First-principles data

Q: What does one-shot HSE06 on r2SCAN+rVV10 orbitals and geometries give for a free-standing (001) film of 8 cation layers cut from polar orthorhombic (Pca21) Hf0.5Zr0.5O2 (polar axis c, Hf and Zr in alternate planes, with 1 × (F⁻ added on the positive face and O replaced by F on the negative face) per 26 Å² cell) (remark: not checked against measurements; rough, as the bare film leaves this phase)?
A: The energy change relative to the clean slab per surface charge pair added, with HF uptake and H2O release (negative if favourable) is -1.523 eV.

Task: estimate the transition-state theory on r2SCAN+rVV10 result for the reaction RuO4 → RuO3* + O* at a full inhibitor layer of pyridine (bound by pyridine → pyridine*; 2.5 per nm²) on bare Ru(0001) (1.57 nm² cell, gas at 10 Pa) (remark: not checked against measurements; an unconfirmed saddle; other bonds change too; with estimated vibrations).
Answer: base-10 logarithm of the reverse rate coefficient in s⁻¹ at 250 °C 11.2 and log10 of the reaction probability per surface collision at 250 °C 0.0

Task: estimate the RPBE result for adsorbed Mo cluster of size n = 6 on Pt(111) (unreacted with the surface) (remark: the same calculation in r2SCAN+rVV10 missed its lab check; rests on an intact structure that is metastable against reacting with the surface).
Answer: energy of the heaped or upright form less the flat-lying form 0.33 eV

Task: estimate the transition-state theory on rev-vdW-DF2//r2SCAN+rVV10 result for the reaction [C2H3O2]* + Ru(acac)3 → acac* + [C2H3O2]Ru(acac)2 (Ru(acac)3 = tris(acetylacetonato)ruthenium) at a full inhibitor layer of acetic acid (bound by AcOH + OH* → C2H3O2* + H2O; 3.4 per nm²) on amorphous SiO2 surface with an OH density of 4.1 nm⁻² (1.45 nm² cell, gas at 10 Pa) (remark: not checked against measurements; crowded by its periodic images; from a constrained structure, not a true saddle; one patch of a glass that a learned potential made; the slab has a lower form; with estimated vibrations).
Answer: log10 of the site-normalised net rate (s⁻¹) at 150 °C, parallel reactions not considered -22.8, log10 of the site-normalised net rate (s⁻¹) at 250 °C, parallel reactions not considered -19.4 and log10 of the site-normalised net rate (s⁻¹) at 350 °C, parallel reactions not considered -17.0

Task: estimate the ωB97M-V/SMD//B3LYP-D4 result for the SiF(SiH3)3 + NH3 reaction yielding HF + Si(NH2)(SiH3)3 in water (undissociated molecules at 1 mol/L in pure water, no explicit solvent) (remark: checked against only a few measurements; the continuum hydrates HF too weakly).
Answer: free energy of reaction ΔGr (T = 25 °C) 66.4 kJ mol⁻¹ and reaction energy (electronic, no ZPE or thermal corrections) 65.4 kJ mol⁻¹

Task: estimate the scalar-relativistic r2SCAN result for a neutral Cl atom interacting with a neutral Ta atom in vacuum (lowest electronic state found, relative to the separate atoms) (remark: not checked against measurements; lacks spin-orbit coupling, which matters here).
Answer: interatomic potential energy U(r) at r = 1.6 Å 5.071 eV, interatomic potential energy U(r) at r = 1.8 Å -1.370 eV and interatomic potential energy U(r) at r = 2 Å -3.833 eV

Q: What does r²SCAN give for Co solute atom in the Σ9 (114)/[1-10] symmetric tilt GB of face-centred cubic Cu (substituting for Cu 3.2 Å from the boundary plane, one solute atom per 1.08 nm²) (remark: this method missed its lab check)?
A: The E_seg relative to a substitutional site in bulk Cu (negative if bound) is 0.02 eV.

Task: estimate the LAK on r2SCAN geometries result for a Zn atom (bonded to 4 O at 1.91 to 2.12 Å) in low-density a-InGaZnO4 (ρ = 5.53 g/cm³) (defect-free, quenched sample 3) (remark: such values missed their lab check; a learned potential made the glass).
Answer: ⁶⁷Zn C_Q 23.3 MHz

Q: What does CCSD(T)//ωB97X-D3(BJ) give for the gas-phase dissociation (COF)2 → FCO + FCO (parent molecule: oxalyl fluoride) (remark: not checked against measurements)?
A: The dissociation energy at 0 K is 3.64 eV.

Q: What does CCSD(T)//ωB97X-D3(BJ) give for dissociative ionization of gaseous C2H5F by electron impact to give rearranged CH2FCH2⁺, neutral H and 2 outgoing electrons (parent molecule: fluoroethane)?
A: The minimum energy thermochemically required for the reaction at 0 K is 12.10 eV.

Q: What does rev-vdW-DF2 give for Al–acac bond breaking (Al(acac)I* → AlI* + acac*) on the Al/Rh-terminated RhAl(110) slab (acac: acetylacetonate)?
A: The Al–O distance in the transition state, breaking bond is 2.41 Å, the magnitude of the imaginary frequency at the transition state in the rigid-slab approximation is 170 cm⁻¹, the q_ads(TS), net Bader charge is -0.10 e and the ZPE(TS) − ZPE(reactant state) is -0.06 eV.

Q: What does transition-state theory on RPBE//r2SCAN+rVV10 give for the reaction SiH3(NiPr2) → SiH3* + NiPr2* (dissociative adsorption) on bare Mo(110) surface (1.12 nm² cell) (remark: r2SCAN+rVV10 missed its lab check on barriers; a lower path may exist)?
A: The lg(k/s⁻¹), adsorbed state → TS, at 100 °C is 7.8, the lg(k/s⁻¹), adsorbed state → TS, at 200 °C is 8.9, the lg(k/s⁻¹), adsorbed state → TS, at 300 °C is 9.7 and the lg(k/s⁻¹), adsorbed state → TS, at 400 °C is 10.2.